First-principles data

According to hybrid DFT (HSE06), Pd₄Mo₄W₇V (space group I4mm, No. 107) has an E_mix (ref. V₂MoPd and W₂MoPd, both P4/nmm) of 4.266 meV per atom.